Relaxed structures from a DFT study of Cu on Ge's site at the Lomer edge dislocation in Ge (Fd-3m)

They can include metastable forms and reference structures, such as a clean host or a free molecule. Learned potentials proposed many of the starting structures, and made any amorphous part.

The defect in the dipole's cell (CuGe559, charge -1), relaxed in r2SCAN:
560
Lattice="19.962 -20.1924 -2.0262 19.9653 20.1924 1.9898 0 0 16.0607" pbc="T T T"
Ge 20.025 -18.034 -0.019
Ge 18.144 -16.552 -0.02
Ge 22.132 -16.592 -0.023
Ge 20.468 -12.275 -0.022
Ge 24.487 -12.276 -0.026
Ge 16.561 -12.213 -0.021
Ge 12.656 -12.058 0.003
Ge 26.56 -10.856 -0.027
Ge 18.539 -10.797 -0.02
Ge 22.483 -10.828 -0.025
Ge 10.644 -10.738 0.005
Ge 14.657 -10.743 -0.003
Ge 8.646 -6.764 -0.009
Ge 12.642 -6.763 -0.013
Ge 16.516 -6.602 -0.016
Ge 20.391 -6.491 -0.021
Ge 24.424 -6.459 -0.024
Ge 28.557 -6.317 -0.027
Ge 32.661 -6.317 -0.029
Ge 10.643 -5.466 -0.01
Ge 6.783 -5.256 -0.009
Ge 14.506 -5.256 -0.013
Ge 18.354 -5.053 -0.019
Ge 22.335 -5.036 -0.021
Ge 26.399 -4.965 -0.024
Ge 34.818 -4.966 -0.03
Ge 30.608 -4.785 -0.029
Ge 9.397 -1.3 -0.011
Ge 11.892 -1.3 -0.012
Ge 5.624 -0.813 -0.007
Ge 15.664 -0.811 -0.019
Ge 1.585 -0.738 -0.006
Ge 19.704 -0.738 -0.022
Ge 23.748 -0.687 -0.028
Ge 37.47 -0.687 -0.041
Ge 27.828 -0.579 -0.01
Ge 33.393 -0.587 -0.012
Ge 19.67 -19.443 1.99
Ge 22.318 -15.157 1.986
Ge 18.335 -15.133 1.988
Ge 20.376 -13.701 1.987
Ge 24.412 -13.741 1.983
Ge 16.501 -13.578 1.992
Ge 10.644 -9.403 2.006
Ge 14.664 -9.405 2.001
Ge 18.549 -9.398 1.989
Ge 22.49 -9.374 1.983
Ge 26.565 -9.351 1.981
Ge 30.608 -9.344 1.979
Ge 8.629 -8.086 2.004
Ge 12.658 -8.085 2
Ge 16.588 -7.963 1.997
Ge 20.481 -7.921 1.987
Ge 24.494 -7.927 1.983
Ge 28.58 -7.837 1.98
Ge 10.644 -4.162 1.996
Ge 6.867 -3.891 1.997
Ge 14.423 -3.89 1.993
Ge 18.177 -3.631 1.986
Ge 22.161 -3.596 1.984
Ge 26.268 -3.509 1.988
Ge 34.952 -3.512 1.985
Ge 30.609 -3.254 1.983
Ge 8.871 -2.588 1.996
Ge 12.417 -2.589 1.996
Ge 5.185 -2.21 2.001
Ge 16.103 -2.209 1.99
Ge 20.057 -2.148 1.987
Ge 24.08 -2.109 1.984
Ge 37.137 -2.109 1.97
Ge 28.239 -1.992 1.993
Ge 32.979 -1.997 1.989
Ge 8.266 1.975 2.001
Ge 13.023 1.976 1.994
Ge 4.089 2.115 2.004
Ge 17.201 2.116 1.99
Ge 21.229 2.158 1.987
Ge 25.184 2.221 1.985
Ge 36.035 2.221 1.974
Ge 28.862 2.611 1.993
Ge 32.359 2.608 1.996
Ge 10.644 3.238 1.997
Ge 6.29 3.496 2
Ge 14.998 3.496 1.994
Ge 19.12 3.601 1.99
Ge 23.109 3.64 1.986
Ge 26.858 3.91 1.974
Ge 34.361 3.91 1.97
Ge 30.611 4.214 1.991
Ge 8.616 7.822 1.998
Ge 12.676 7.821 1.996
Ge 16.767 7.915 1.991
Ge 20.787 7.916 1.985
Ge 24.692 7.978 1.977
Ge 28.6 8.132 1.994
Ge 10.645 9.327 1.997
Ge 14.692 9.336 1.994
Ge 18.77 9.363 1.989
Ge 22.715 9.396 1.981
Ge 26.598 9.446 1.992
Ge 24.738 13.59 1.981
Ge 16.831 13.732 1.993
Ge 20.862 13.701 1.989
Ge 22.899 15.139 1.985
Ge 18.918 15.157 1.99
Ge 20.032 -18.034 3.997
Ge 22.138 -16.59 3.994
Ge 18.154 -16.549 3.997
Ge 20.474 -12.274 3.996
Ge 24.49 -12.275 3.991
Ge 16.574 -12.208 4.001
Ge 12.656 -12.078 4.004
Ge 26.562 -10.856 3.989
Ge 14.656 -10.752 4.002
Ge 18.547 -10.79 3.999
Ge 22.486 -10.827 3.992
Ge 10.643 -10.75 4.005
Ge 8.643 -6.752 4.007
Ge 12.645 -6.75 4.003
Ge 16.523 -6.59 4.001
Ge 20.392 -6.491 3.994
Ge 24.422 -6.463 3.993
Ge 28.556 -6.32 3.989
Ge 32.661 -6.321 3.987
Ge 10.643 -5.46 4.005
Ge 6.778 -5.248 4.006
Ge 14.51 -5.247 4.002
Ge 18.36 -5.044 3.997
Ge 22.335 -5.035 3.993
Ge 26.395 -4.972 3.993
Ge 34.822 -4.975 3.988
Ge 30.608 -4.79 3.989
Ge 9.397 -1.302 4.005
Ge 11.891 -1.302 4.005
Ge 5.628 -0.815 4.011
Ge 15.66 -0.814 3.999
Ge 1.594 -0.743 4.012
Ge 19.696 -0.743 3.997
Ge 23.737 -0.694 3.994
Ge 37.481 -0.692 3.98
Ge 27.839 -0.561 3.992
Ge 33.381 -0.562 3.986
Ge 7.858 0.56 4.008
Ge 13.429 0.561 4.001
Ge 3.75 0.698 4.012
Ge 17.538 0.699 3.998
Ge 21.582 0.749 3.995
Ge 25.614 0.821 3.993
Ge 35.605 0.822 3.982
Ge 29.365 1.309 3.991
Ge 31.854 1.308 3.994
Ge 10.645 4.774 4.005
Ge 6.426 4.957 4.008
Ge 14.864 4.957 4.001
Ge 18.935 5.035 3.997
Ge 22.918 5.059 3.992
Ge 26.763 5.27 3.986
Ge 34.455 5.271 3.981
Ge 30.611 5.474 4.004
Ge 8.589 6.303 4.006
Ge 12.7 6.303 4.003
Ge 16.839 6.45 4
Ge 20.877 6.491 3.995
Ge 24.752 6.614 3.99
Ge 28.622 6.787 3.991
Ge 32.597 6.788 3.988
Ge 14.69 10.84 4.002
Ge 18.764 10.816 3.998
Ge 22.705 10.794 3.99
Ge 26.59 10.785 3.997
Ge 24.666 12.228 3.994
Ge 16.76 12.263 4
Ge 20.772 12.27 3.994
Ge 12.673 12.355 4.004
Ge 19.093 16.595 3.996
Ge 23.076 16.561 3.991
Ge 21.195 18.044 3.992
Ge 19.669 -19.442 6.005
Ge 22.318 -15.157 6.003
Ge 18.335 -15.132 6.007
Ge 20.375 -13.701 6.004
Ge 24.412 -13.741 5.999
Ge 16.5 -13.578 6.01
Ge 10.644 -9.403 6.005
Ge 14.663 -9.406 6.004
Ge 18.549 -9.397 6.01
Ge 22.487 -9.377 6.001
Ge 26.564 -9.353 5.998
Ge 30.608 -9.346 5.995
Ge 8.628 -8.085 6.011
Ge 12.658 -8.083 6.007
Ge 16.586 -7.964 6.006
Ge 20.481 -7.92 6.005
Ge 24.491 -7.932 6
Ge 28.579 -7.84 5.996
Ge 10.644 -4.162 6.014
Ge 6.867 -3.892 6.017
Ge 14.422 -3.891 6.013
Ge 18.176 -3.632 6.007
Ge 22.158 -3.601 6.002
Ge 26.27 -3.505 5.997
Ge 34.949 -3.506 5.992
Ge 30.61 -3.251 5.994
Ge 8.871 -2.588 6.014
Ge 12.417 -2.59 6.013
Ge 5.186 -2.211 6.019
Ge 16.102 -2.21 6.008
Ge 20.055 -2.15 6.006
Ge 24.075 -2.115 6.001
Ge 37.141 -2.114 5.987
Ge 28.24 -1.98 5.997
Ge 32.977 -1.981 5.991
Ge 8.268 1.975 6.016
Ge 13.021 1.975 6.009
Ge 4.093 2.115 6.02
Ge 17.196 2.116 6.006
Ge 21.221 2.158 6.003
Ge 25.172 2.221 6
Ge 36.045 2.223 5.989
Ge 28.84 2.597 5.994
Ge 32.378 2.596 5.995
Ge 10.644 3.239 6.013
Ge 6.294 3.496 6.016
Ge 14.994 3.496 6.01
Ge 19.113 3.602 6.006
Ge 23.098 3.643 6.002
Ge 26.845 3.912 5.997
Ge 34.371 3.912 5.993
Ge 30.609 4.175 5.994
Ge 8.617 7.821 6.014
Ge 12.675 7.821 6.011
Ge 16.764 7.916 6.008
Ge 20.78 7.918 6.003
Ge 24.679 7.984 5.999
Ge 28.598 8.113 5.996
Ge 10.645 9.326 6.013
Ge 14.69 9.336 6.01
Ge 18.766 9.364 6.006
Ge 22.706 9.403 6.001
Ge 26.596 9.439 5.999
Ge 24.73 13.603 5.997
Ge 16.835 13.726 6.011
Ge 20.862 13.701 6.003
Ge 22.892 15.148 6
Ge 18.918 15.157 6.004
Ge 20.024 -18.033 8.013
Ge 18.143 -16.551 8.014
Ge 22.132 -16.591 8.01
Ge 20.466 -12.276 8.015
Ge 24.486 -12.277 8.008
Ge 16.56 -12.213 8.022
Ge 12.651 -12.062 8.008
Ge 26.559 -10.857 8.006
Ge 18.538 -10.797 8.018
Ge 22.481 -10.829 8.011
Ge 10.643 -10.738 8.006
Ge 14.653 -10.745 8.008
Ge 8.646 -6.763 8.024
Ge 12.642 -6.762 8.02
Ge 16.516 -6.601 8.02
Ge 20.391 -6.49 8.012
Ge 24.421 -6.463 8.004
Ge 28.556 -6.32 8.002
Ge 32.662 -6.32 7.999
Ge 10.643 -5.465 8.021
Ge 6.782 -5.255 8.023
Ge 14.505 -5.255 8.019
Ge 18.354 -5.051 8.015
Ge 22.335 -5.034 8.011
Ge 26.394 -4.973 8.001
Ge 34.822 -4.973 7.995
Ge 30.608 -4.789 8
Ge 9.397 -1.301 8.022
Ge 11.891 -1.301 8.021
Ge 5.628 -0.814 8.027
Ge 15.66 -0.813 8.016
Ge 1.593 -0.741 8.029
Ge 19.696 -0.741 8.014
Ge 23.737 -0.694 8.009
Ge 37.481 -0.692 7.995
Ge 27.838 -0.562 8.002
Ge 33.38 -0.561 7.997
Ge 7.858 0.56 8.025
Ge 13.429 0.561 8.018
Ge 3.749 0.698 8.028
Ge 17.538 0.699 8.014
Ge 21.582 0.75 8.01
Ge 25.614 0.821 8.006
Ge 35.604 0.822 7.996
Ge 29.364 1.308 7.995
Ge 31.853 1.309 7.997
Ge 10.645 4.773 8.021
Ge 6.426 4.957 8.024
Ge 14.864 4.957 8.018
Ge 18.935 5.035 8.014
Ge 22.918 5.059 8.011
Ge 26.763 5.27 8.008
Ge 34.455 5.271 8.004
Ge 30.61 5.473 7.985
Ge 8.588 6.303 8.022
Ge 12.7 6.303 8.02
Ge 16.839 6.45 8.017
Ge 20.877 6.492 8.013
Ge 24.751 6.613 8.008
Ge 28.621 6.786 8.002
Ge 32.596 6.788 7.999
Ge 14.691 10.839 8.019
Ge 18.767 10.814 8.016
Ge 22.704 10.796 8.011
Ge 26.588 10.788 7.999
Ge 24.665 12.231 8.002
Ge 16.763 12.259 8.017
Ge 20.771 12.273 8.013
Ge 12.673 12.352 8.02
Ge 19.097 16.592 8.013
Ge 23.078 16.559 8.012
Ge 21.198 18.042 8.011
Ge 19.657 -19.443 10.02
Ge 22.303 -15.159 10.02
Ge 18.306 -15.135 10.025
Ge 20.357 -13.706 10.022
Ge 24.403 -13.744 10.016
Ge 16.466 -13.59 10.032
Ge 10.644 -9.423 10.029
Ge 14.652 -9.423 10.028
Ge 18.547 -9.398 10.023
Ge 22.488 -9.374 10.016
Ge 26.564 -9.351 10.012
Ge 30.608 -9.344 10.009
Ge 8.634 -8.096 10.03
Ge 12.652 -8.095 10.026
Ge 16.576 -7.976 10.026
Ge 20.479 -7.921 10.019
Ge 24.493 -7.927 10.014
Ge 28.58 -7.837 10.011
Ge 10.644 -4.165 10.029
Ge 6.868 -3.894 10.031
Ge 14.421 -3.893 10.027
Ge 18.176 -3.632 10.022
Ge 22.161 -3.596 10.019
Ge 26.267 -3.51 10.005
Ge 34.952 -3.511 10
Ge 30.61 -3.254 10.005
Ge 8.872 -2.589 10.029
Ge 12.416 -2.591 10.028
Ge 5.187 -2.212 10.035
Ge 16.102 -2.211 10.023
Ge 20.056 -2.149 10.022
Ge 24.08 -2.109 10.019
Ge 37.137 -2.108 10.005
Ge 28.238 -1.994 10.001
Ge 32.979 -1.994 9.994
Ge 8.266 1.976 10.032
Ge 13.023 1.976 10.025
Ge 4.089 2.116 10.036
Ge 17.201 2.117 10.022
Ge 21.229 2.158 10.019
Ge 25.183 2.22 10.015
Ge 36.033 2.222 10.005
Ge 28.86 2.609 9.992
Ge 32.357 2.608 9.996
Ge 10.643 3.238 10.029
Ge 6.29 3.496 10.032
Ge 14.998 3.496 10.026
Ge 19.12 3.601 10.022
Ge 23.108 3.641 10.02
Ge 26.856 3.91 10.019
Ge 34.359 3.911 10.015
Ge 30.607 4.213 9.998
Ge 8.615 7.821 10.03
Ge 12.676 7.821 10.028
Ge 16.767 7.915 10.025
Ge 20.787 7.916 10.022
Ge 24.691 7.979 10.021
Ge 28.597 8.135 9.995
Ge 10.645 9.325 10.029
Ge 14.692 9.335 10.027
Ge 18.77 9.362 10.024
Ge 22.714 9.397 10.019
Ge 26.594 9.449 10.003
Ge 24.738 13.591 10.017
Ge 16.834 13.729 10.022
Ge 20.862 13.703 10.022
Ge 22.898 15.14 10.02
Ge 18.918 15.159 10.022
Ge 19.949 -18.025 12.027
Ge 18.039 -16.551 12.027
Ge 22.088 -16.593 12.024
Ge 20.466 -12.274 12.027
Ge 24.486 -12.275 12.021
Ge 16.561 -12.21 12.031
Ge 12.636 -12.115 12.034
Ge 26.56 -10.855 12.02
Ge 10.643 -10.764 12.035
Ge 14.63 -10.773 12.032
Ge 18.538 -10.795 12.03
Ge 22.482 -10.827 12.023
Ge 8.647 -6.766 12.038
Ge 12.641 -6.764 12.034
Ge 16.516 -6.602 12.032
Ge 20.391 -6.491 12.026
Ge 24.424 -6.459 12.022
Ge 28.557 -6.317 12.018
Ge 32.66 -6.317 12.015
Ge 10.643 -5.467 12.036
Ge 6.784 -5.257 12.038
Ge 14.504 -5.257 12.034
Ge 18.354 -5.053 12.028
Ge 22.334 -5.036 12.025
Ge 26.398 -4.965 12.019
Ge 34.818 -4.966 12.013
Ge 30.608 -4.785 12.017
Ge 9.397 -1.301 12.036
Ge 11.892 -1.301 12.036
Ge 5.625 -0.814 12.043
Ge 15.664 -0.813 12.031
Ge 1.586 -0.739 12.046
Ge 19.704 -0.739 12.031
Ge 23.748 -0.688 12.031
Ge 37.471 -0.686 12.016
Ge 27.827 -0.584 12.003
Ge 33.393 -0.583 11.997
Ge 7.856 0.56 12.039
Ge 13.432 0.56 12.032
Ge 3.743 0.697 12.043
Ge 17.546 0.698 12.028
Ge 21.596 0.748 12.025
Ge 25.637 0.816 12.02
Ge 35.582 0.819 12.009
Ge 29.38 1.251 11.953
Ge 31.841 1.252 11.958
Ge 10.645 4.775 12.035
Ge 6.42 4.957 12.04
Ge 14.87 4.957 12.033
Ge 18.948 5.034 12.031
Ge 22.942 5.056 12.03
Ge 26.816 5.281 12.025
Ge 34.397 5.28 12.02
Ge 30.596 5.403 12.047
Ge 8.585 6.303 12.038
Ge 12.703 6.302 12.036
Ge 16.847 6.448 12.033
Ge 20.893 6.487 12.031
Ge 24.781 6.601 12.03
Ge 28.67 6.795 11.98
Ge 32.533 6.786 11.983
Ge 14.69 10.841 12.033
Ge 18.765 10.818 12.03
Ge 22.706 10.795 12.024
Ge 26.6 10.767 12.025
Ge 24.677 12.216 12.024
Ge 16.76 12.265 12.031
Ge 20.773 12.271 12.027
Ge 12.673 12.356 12.034
Ge 19.093 16.597 12.031
Ge 23.078 16.56 12.028
Ge 21.197 18.043 12.027
Ge 19.655 -19.443 14.035
Ge 22.305 -15.159 14.03
Ge 18.31 -15.135 14.031
Ge 20.36 -13.705 14.03
Ge 24.404 -13.743 14.027
Ge 16.47 -13.591 14.031
Ge 10.644 -9.424 14.042
Ge 14.653 -9.423 14.036
Ge 18.548 -9.398 14.036
Ge 22.489 -9.373 14.03
Ge 26.565 -9.35 14.027
Ge 30.608 -9.343 14.024
Ge 8.634 -8.096 14.045
Ge 12.653 -8.095 14.041
Ge 16.577 -7.976 14.037
Ge 20.479 -7.921 14.034
Ge 24.493 -7.927 14.029
Ge 28.58 -7.835 14.026
Ge 10.644 -4.165 14.043
Ge 6.869 -3.895 14.044
Ge 14.421 -3.894 14.041
Ge 18.176 -3.634 14.035
Ge 22.16 -3.6 14.032
Ge 26.274 -3.503 14.028
Ge 34.944 -3.504 14.022
Ge 30.61 -3.247 14.025
Ge 8.872 -2.59 14.043
Ge 12.416 -2.591 14.043
Ge 5.186 -2.214 14.048
Ge 16.102 -2.213 14.037
Ge 20.056 -2.152 14.035
Ge 24.079 -2.115 14.032
Ge 37.137 -2.115 14.018
Ge 28.242 -1.975 14.028
Ge 32.975 -1.977 14.021
Ge 8.258 1.976 14.046
Ge 13.032 1.976 14.04
Ge 4.059 2.118 14.05
Ge 17.231 2.119 14.036
Ge 21.305 2.165 14.033
Ge 25.361 2.248 14.029
Ge 35.858 2.249 14.02
Ge 29.167 2.55 14.017
Ge 32.059 2.541 14.031
Ge 10.644 3.242 14.043
Ge 6.275 3.496 14.046
Ge 15.013 3.495 14.04
Ge 19.165 3.599 14.036
Ge 23.215 3.639 14.033
Ge 27.116 3.923 14.027
Ge 34.104 3.923 14.023
Cu 30.62 4.335 14.025
Ge 8.615 7.823 14.045
Ge 12.676 7.822 14.042
Ge 16.767 7.917 14.039
Ge 20.787 7.918 14.034
Ge 24.691 7.982 14.03
Ge 28.617 8.076 14.027
Ge 10.645 9.327 14.043
Ge 14.692 9.337 14.041
Ge 18.77 9.364 14.037
Ge 22.715 9.398 14.031
Ge 26.622 9.418 14.029
Ge 24.738 13.591 14.029
Ge 16.831 13.733 14.039
Ge 20.862 13.701 14.034
Ge 22.899 15.139 14.032
Ge 18.918 15.157 14.035
Ge 13.432 0.561 16.047
Ge 17.545 0.699 16.043
Ge 21.596 0.749 16.041
Ge 25.636 0.818 16.041
Ge 35.581 0.816 16.03
Ge 14.87 4.957 16.047
Ge 18.95 5.033 16.041
Ge 22.946 5.056 16.035
Ge 26.821 5.28 16.03
Ge 34.401 5.281 16.025
Ge 30.616 5.404 16.003
Ge 12.703 6.302 16.048
Ge 16.848 6.448 16.044
Ge 20.895 6.486 16.038
Ge 24.785 6.6 16.028
Ge 14.69 10.842 16.048
Ge 18.765 10.818 16.044
Ge 22.706 10.795 16.037
Ge 26.6 10.767 16.033
Ge 24.677 12.216 16.035
Ge 16.76 12.265 16.046
Ge 20.773 12.272 16.041
Ge 12.673 12.357 16.049
Ge 19.094 16.592 16.043
Ge 23.078 16.557 16.04
Ge 21.197 18.04 16.04
Ge 7.855 0.56 16.054
Ge 3.742 0.697 16.057
Ge 31.843 1.248 16.098
Ge 29.381 1.257 16.09
Ge 10.645 4.775 16.052
Ge 6.421 4.957 16.053
Ge 8.586 6.303 16.051
Ge 28.681 6.788 16.07
Ge 32.544 6.794 16.069
